Q: What does r2SCAN meta-GGA give for Al2Pt3Rh [Pmc2_1]?
A: The elastic constant C44 is 62.8 GPa, the elastic constant C55 is 85.2 GPa and the elastic constant C66 is 72.0 GPa.

Q: What does r2SCAN meta-GGA give for Y2NiRu3 [R-3m]?
A: The unscreened intraband plasma energy is 3.49 eV, the minimum unscreened ħω_p over polarizations is 1.75 eV, the lowest-energy plasmon is 10.27 eV, the localized surface plasmon resonance quality factor −ε1/ε2 at 633 nm is 0.39, the fraction of incident sunlight absorbed by an opaque specimen is 32 % and the T_lum (film thickness 10 nm) is 15 %.

Task: estimate the r2SCAN meta-GGA result for SnTi3O8 [P2].
Answer: electric field gradient (EFG) Vzz at tin nuclei 3.91 ×10²¹ V/m² and tin electric field gradient (EFG) asymmetry parameter 0.71

Q: What does r2SCAN+rVV10 shifted to the HSE06 gap give for NpGeBr6 [C2/m]?
A: The n∞ is 2.20, the high-frequency dielectric constant ε∞ is 4.84, the refractive index at a wavelength of 589 nm is 2.53, the birefringence Δn at long wavelengths is 0.228, the birefringence Δn at 589 nm is 0.767 and the direct absorption onset at α = 1 μm⁻¹ is 2.08 eV.

Task: estimate the r2SCAN+rVV10 result for C10H12CdN10O12 [P-1].
Answer: elastic constant C45 3.0 GPa, elastic constant C46 -11.0 GPa and elastic constant C56 -2.5 GPa

Task: estimate the r2SCAN meta-GGA result for CoFe3Ti4 [Pmmm].
Answer: electric field gradient (EFG) Vzz at cobalt nuclei 1.14 ×10²¹ V/m², cobalt electric field gradient (EFG) asymmetry parameter 0.18, absolute value of eQV_zz/h at the cobalt nucleus 11.6 MHz and Co NQR frequency ν_NQR (highest line) 2.47 MHz

Q: What does r2SCAN+rVV10 give for Y3La2CaTe6 [C2/m]?
A: The average volume per atom is 30.9 Å³ per atom.

Task: estimate the r2SCAN meta-GGA result for NbScO4 [C2/m].
Answer: absolute value of eQV_zz/h at the niobium nucleus 14.7 MHz and Nb NQR frequency ν_NQR (highest line) 2.30 MHz

Q: What does r2SCAN meta-GGA give for A-type Eu2O3 [P-3m1]?
A: The hole effective density of states (Nv) at room temperature is 2.5e+20 cm^-3, the energy offset ΔE to the next same-spin valence band is 0.00 eV and the E_VBM − E_VBM(opposite spin) is 1.03 eV.

Task: estimate the r2SCAN+U result for CrLaTeO6 [P-31c].
Answer: number of 5d electrons per lanthanum atom in filled states 1.0, normalized first moment of the occupied La 5d projected density of states about the VBM -3.66 eV, number of 4f electrons per lanthanum atom in filled states 0.2, normalized first moment of the occupied La 4f projected density of states about the VBM -2.53 eV, number of 3d electrons per chromium atom in filled states 4.1 and normalized first moment of the occupied Cr 3d projected density of states about the VBM -1.87 eV

Q: What does r2SCAN+rVV10 give for GaSrBa2O [P4/mmm]?
A: The average atomic basin volume of barium from Bader analysis is 29.8 Å³, the average atomic basin volume of strontium from Bader analysis is 22.1 Å³, the average atomic basin volume of gallium from Bader analysis is 51.7 Å³ and the average atomic basin volume of oxygen from Bader analysis is 16.1 Å³.

Task: estimate the r2SCAN meta-GGA result for Ir8La4P7 [P2_1/m].
Answer: mean Bader charge on lanthanum atoms 1.61 e, mean Bader charge on iridium atoms -0.57 e and mean Bader charge on phosphorus atoms -0.26 e

Q: What does r2SCAN meta-GGA give for Zn2Pd4La3 [C2/m]?
A: The number of 5d electrons per lanthanum atom in filled states is 2.2, the barycentre of the filled part of the La 5d band referenced to the Fermi energy is -2.22 eV, the number of 4f electrons per lanthanum atom in filled states is 0.2, the barycentre of the filled part of the La 4f band referenced to the Fermi energy is -2.24 eV, the number of 4d electrons per palladium atom in filled states is 9.3 and the barycentre of the filled part of the Pd 4d band referenced to the Fermi energy is -3.35 eV.

Task: estimate the r2SCAN meta-GGA result for ScTaP [Pnma].
Answer: elastic constant C44 123 GPa, elastic constant C55 83.8 GPa and elastic constant C66 126 GPa

Q: What does r2SCAN meta-GGA give for ZnRh2Ni [I-4m2]?
A: The absolute value of eQV_zz/h at the zinc nucleus is 4.63 MHz and the Zn NQR frequency ν_NQR (highest line) is 1.39 MHz.

Task: estimate the r2SCAN meta-GGA result for VBiCa2O6 [Cmc2_1].
Answer: energy separation ΔE to the next valence band 0.39 eV